First-principles data

dissociation of adsorbed MoCl5 into adsorbed MoCl4 and Cl on Al-precovered Mo(110) (14.3 Al atoms per nm²), slab cell with a surface area of 1.12 nm²; rev-vdW-DF2 (remark: this method missed its lab check on clean surfaces' barriers); energy of the transition state relative to the gas-phase reactant: -4.21 eV
reaction Rh(acac)(cod)* → Rh(cod)* + acac* on Rh(211) precovered with 11.2 H per nm², 1.78 nm² cell, acac: acetylacetonate, cod: 1,5-cyclooctadiene; optB88-vdW//rev-vdW-DF2 (remark: the same calculation in rev-vdW-DF2 missed its lab check on clean surfaces' barriers; any barrier to entering the layer is left out; only an estimate, as no saddle converged); energy of the transition state relative to the gas-phase reactant: -2.00 eV
dissociation of adsorbed RuOF4 into adsorbed RuOF3 and F on Zn-precovered Ru(0001) (15.7 Zn atoms per nm²), slab cell with a surface area of 1.02 nm²; rev-vdW-DF2 (remark: this method missed its lab check on clean surfaces' barriers; the barrier may be far too high, as the path may not begin at the reactant's lowest pose); energy of the transition state relative to the gas-phase reactant: -2.36 eV
the reaction HCOOH* → CHOH* + O* on Ir(211) precovered with 1.6 acac per nm², 1.82 nm² cell, acac: acetylacetonate; RPBE//rev-vdW-DF2 (remark: the layer has a lower arrangement that the search missed; counts from the reactant's rearranged layer; the top may be too high, as its layer is in a higher form than the reactant's; the search may have missed a lower arrangement of the layer; any barrier to entering the layer is left out); energy of the transition state relative to the gas-phase reactant: 0.55 eV
reaction Ru(chd)(CO)3* → Ru(chd)(CO)2* + CO* on Al-terminated RuAl(100) precovered with 1.9 CH3CH(CH2)CH3 per nm², 1.61 nm² cell, chd: 1,3-cyclohexadiene; rev-vdW-DF2 (remark: this method missed its lab check on clean surfaces' barriers; any barrier to entering the layer is left out; DFT didn't follow the whole path); energy of the transition state relative to the gas-phase reactant: -1.10 eV
SiH3N(CH3)2* → SiH2N(CH3)2* + H* on the Si-terminated tetragonal MoSi2(112) surface with 4.0 N(CH3)2/nm² preadsorbed, slab cell with a surface area of 1.24 nm²; RPBE//rev-vdW-DF2 (remark: the surface itself rearranges); energy of the transition state relative to the gas-phase reactant: 2.53 eV
Si3H8(ads) → SiH3SiHSiH3(ads) + H(ads) on iPr-amd-precovered (1.3 nm⁻²) Ni/Si-terminated NiSi(111), 1.54 nm² cell, iPr-amd: N,N'-diisopropylacetamidinate; r2SCAN+rVV10//rev-vdW-DF2 (remark: the same calculation in rev-vdW-DF2 missed its lab check on clean surfaces' barriers; a lower path, on which other bonds change too, may exist); energy of the transition state relative to the gas-phase reactant: -0.09 eV
splitting of surface-bound SiH4 into adsorbed SiH3 and one hydrogen adatom on the silicon-terminated (111) face of CoSi2 precovered with 9.9 chlorine atoms per square nanometer, slab cell with a surface area of 1.12 nm²; optB88-vdW//rev-vdW-DF2 (remark: the same calculation in rev-vdW-DF2 missed its lab check on clean surfaces' barriers; the layer has a lower arrangement that the search missed; the surface itself rearranges; the layer rearranges into a higher form than its reference, and a lower one may exist; may include a further rebuilding of the surface); energy of the transition state relative to the gas-phase reactant: 0.94 eV